Calculated properties

With HSE06 hybrid DFT, we obtain for the scandium palladium silicide ScPdSi (P-6m2) a DOS within ~0.4 eV of EF of 0.288 states/eV per atom, a Hill shear modulus of 64.57 GPa, an isotropic Young's modulus in the Voigt–Reuss–Hill (VRH) scheme of 166.4 GPa, an elastic stiffness coefficient c11 of 265.1 GPa, an elastic stiffness coefficient c12 of 113.9 GPa and an elastic stiffness coefficient c13 of 78.45 GPa.
With DFT (PBEsol), we obtain for WPt2Cu intermetallic (P4/mmm) ((100) biaxial strain, ε∥ = +1.5%, ε⊥ = 0) a lowest ω_opt(Γ) (< 0 if imaginary) of 94.66 cm-1.